Computed values

At the r2SCAN+rVV10 level, a slab model of the orthorhombic Pca21 HfO2 (010) surface (free-standing, 6 cation layers) (c-axis polarization, 1 HF added to each side of the slab, in-plane cell area 26 Å²) (remark: not checked against measurements; the bare film is only metastable) shows a [E(slab + n HF) − E(bare slab) − n E(HF)]/n of -2.598 eV.